Calculated properties

NbSb<sub>2</sub> (10-1) [#12], Sb termination above Sb and Nb by r2SCAN meta-GGA → average surface stress (f<sub>xx</sub> + f<sub>yy</sub>)/2 (positive in tension) 1.4 N/m
SrS (211) [#221], SrS termination above SrS by r2SCAN meta-GGA → average surface stress (f<sub>xx</sub> + f<sub>yy</sub>)/2 (positive in tension) 0.6 N/m
TeOF<sub>2</sub> (100) [#4], a half-occupied layer of F termination above Te by r2SCAN meta-GGA → average surface stress (f<sub>xx</sub> + f<sub>yy</sub>)/2 (positive in tension) 0.1 N/m
ZnMnCrS<sub>4</sub> (101) [#74], a half-occupied layer of Mn termination above Zn by r2SCAN meta-GGA → average surface stress (f<sub>xx</sub> + f<sub>yy</sub>)/2 (positive in tension) -0.2 N/m
La<sub>2</sub>S<sub>3</sub> (201) [#62], La (out of LaS) termination above a half-occupied layer of S, S (out of LaS), S, La (out of LaS), S, a half-occupied layer of S, S (out of LaS) and 4 La by r2SCAN+rVV10 → average surface stress (f<sub>xx</sub> + f<sub>yy</sub>)/2 (positive in tension) 0.5 N/m
LiSiB6 [Cmce], (110) surface, ending in B over B and LiSiB4 by r2SCAN meta-GGA → average surface stress (f<sub>xx</sub> + f<sub>yy</sub>)/2 (positive in tension) 0.3 N/m
YAlSi (010) [#63], Y termination above Si by r2SCAN meta-GGA → average surface stress (f<sub>xx</sub> + f<sub>yy</sub>)/2 (positive in tension) 1.0 N/m
PbSnTe<sub>2</sub> (10-11) [#166], a half-occupied layer of Pb termination above Te by r2SCAN+rVV10 → average surface stress (f<sub>xx</sub> + f<sub>yy</sub>)/2 (positive in tension) 0.0 N/m
Cu<sub>3</sub>Se<sub>2</sub> (001) [#113], Se termination above Cu by r2SCAN meta-GGA → average surface stress (f<sub>xx</sub> + f<sub>yy</sub>)/2 (positive in tension) 0.4 N/m
CaRh<sub>2</sub>P<sub>2</sub> (103) [#139], Rh termination above P by r2SCAN meta-GGA → average surface stress (f<sub>xx</sub> + f<sub>yy</sub>)/2 (positive in tension) 0.3 N/m
Zr<sub>3</sub>C (01-12) [#166], Zr termination above ZrC by r2SCAN meta-GGA → average surface stress (f<sub>xx</sub> + f<sub>yy</sub>)/2 (positive in tension) 1.7 N/m
MnSn<sub>4</sub>Te<sub>5</sub> (100) [#79], Te termination above Sn by r2SCAN+rVV10 → average surface stress (f<sub>xx</sub> + f<sub>yy</sub>)/2 (positive in tension) 0.1 N/m
BaZrO3 [I4/mcm], (100) surface, ending in O over BaZrO by r2SCAN meta-GGA → average surface stress (f<sub>xx</sub> + f<sub>yy</sub>)/2 (positive in tension) 0.1 N/m
rock-salt CaSe (110), a half-occupied layer of CaSe termination above CaSe by r2SCAN+rVV10 → average surface stress (f<sub>xx</sub> + f<sub>yy</sub>)/2 (positive in tension) 0.5 N/m
SrAg2SiSe4 [I222], (010) surface, ending in 2 Se over SrAg2Si by r2SCAN+rVV10 → average surface stress (f<sub>xx</sub> + f<sub>yy</sub>)/2 (positive in tension) 1.1 N/m
SrZrAs<sub>2</sub> (0001) [#166], a half-occupied layer of Sr termination above As by r2SCAN+rVV10 → average surface stress (f<sub>xx</sub> + f<sub>yy</sub>)/2 (positive in tension) 0.3 N/m
YRuSi [Pnma], (100) surface, ending in Si over Ru by r2SCAN meta-GGA → average surface stress (f<sub>xx</sub> + f<sub>yy</sub>)/2 (positive in tension) -0.2 N/m
BaYAgO3 [P21/m], (10-1) surface, ending in O over YO by r2SCAN meta-GGA → average surface stress (f<sub>xx</sub> + f<sub>yy</sub>)/2 (positive in tension) 0.8 N/m
NbCl<sub>4</sub> (20-1) [#12], 3 Cl termination above Cl by r2SCAN+rVV10 → average surface stress (f<sub>xx</sub> + f<sub>yy</sub>)/2 (positive in tension) 0.0 N/m
cotunnite-type BaF<sub>2</sub> (001), F termination above Ba by r2SCAN meta-GGA → average surface stress (f<sub>xx</sub> + f<sub>yy</sub>)/2 (positive in tension) -0.6 N/m
PbSb<sub>2</sub>Te<sub>4</sub> (10-14) [#166], a half-occupied layer of Pb termination above Te by r2SCAN+rVV10 → average surface stress (f<sub>xx</sub> + f<sub>yy</sub>)/2 (positive in tension) -0.1 N/m
SrRuO3 [I4/mcm], (101) surface, ending in half a plane of Ru over O by r2SCAN meta-GGA → average surface stress (f<sub>xx</sub> + f<sub>yy</sub>)/2 (positive in tension) -1.3 N/m
Pr<sub>5</sub>Sn<sub>3</sub> (0001) [#193], a half-occupied layer of Pr termination above Pr<sub>3</sub>Sn<sub>3</sub> by r2SCAN meta-GGA → average surface stress (f<sub>xx</sub> + f<sub>yy</sub>)/2 (positive in tension) -0.4 N/m
Zr<sub>3</sub>S (001) [#63], a half-occupied layer of ZrS termination above Zr by r2SCAN meta-GGA → average surface stress (f<sub>xx</sub> + f<sub>yy</sub>)/2 (positive in tension) 1.3 N/m
Ti<sub>4</sub>GeSi<sub>3</sub> (014) [#11], GeSi<sub>3</sub> termination above 4 Ti by r2SCAN meta-GGA → average surface stress (f<sub>xx</sub> + f<sub>yy</sub>)/2 (positive in tension) 2.2 N/m
SrPb (001) [#63], a half-occupied layer of SrPb termination above SrPb by r2SCAN meta-GGA → average surface stress (f<sub>xx</sub> + f<sub>yy</sub>)/2 (positive in tension) 0.9 N/m
CeMg2Si2-type BaPd<sub>2</sub>As<sub>2</sub> (101), a half-occupied layer of Pd termination above As by r2SCAN meta-GGA → average surface stress (f<sub>xx</sub> + f<sub>yy</sub>)/2 (positive in tension) 0.9 N/m
TeO<sub>2</sub> (-111) [#2], O termination above O and TeO<sub>2</sub> by r2SCAN+rVV10 → average surface stress (f<sub>xx</sub> + f<sub>yy</sub>)/2 (positive in tension) 0.8 N/m
ZrAg<sub>2</sub> (110) [#139], ZrAg<sub>2</sub> termination above ZrAg<sub>2</sub> by r2SCAN meta-GGA → average surface stress (f<sub>xx</sub> + f<sub>yy</sub>)/2 (positive in tension) 1.8 N/m
AuGeP (001) [#5], Ge termination above Au by r2SCAN meta-GGA → average surface stress (f<sub>xx</sub> + f<sub>yy</sub>)/2 (positive in tension) 0.3 N/m
monoclinic As<sub>2</sub>Se<sub>3</sub> (021) [#14], a half-occupied layer of Se termination above 2 As (out of As<sub>3</sub>Se<sub>2</sub>), Se (out of AsSe), AsSe (out of As<sub>2</sub>Se), Se, Se, As, a half-occupied layer of Se and 2 Se by r2SCAN+rVV10 → average surface stress (f<sub>xx</sub> + f<sub>yy</sub>)/2 (positive in tension) 0.1 N/m
Sr<sub>2</sub>SiS<sub>4</sub> (10-1) [#11], Sr termination above S by r2SCAN meta-GGA → average surface stress (f<sub>xx</sub> + f<sub>yy</sub>)/2 (positive in tension) 0.3 N/m